Simulation summary

a free-standing (110) film of 12 cation layers cut from rock salt (Fm-3m) GaN, bare
functional: PBEsol on r²SCAN+rVV10 geometries
remark: not checked against measurements
energy of the crystal that it was cut from relative to the bulk wurtzite (P63mc) phase: 873.2 meV per cation

rutile germanium oxide, Al_Ge defect, charge 0, spin 1/2, about Cs symmetry, nucleus: Al with 6 O at 1.83 to 1.97 Å, part of the defect, 1.97 Å from the atom with the most spin
functional: PBEsol on HSE06 geometries
remark: the isotropic part lacks core polarization
isotropic ²⁷Al HFCC: -9.32 MHz
²⁷Al anisotropic hyperfine constant b (A∥ = a + 2b): 0.32 MHz